Simulation summary

Formula; Symmetry; System; Theory; Refractive index at 589 nm with excitons
LuScGe₂O₇; C2, #5; using the LaScGe₂O₇ cell parameters; HSE06+BSE; 1.978
ZnAl₂GeN₄; I4̄2m, #121; -; HSE06+BSE; 2.357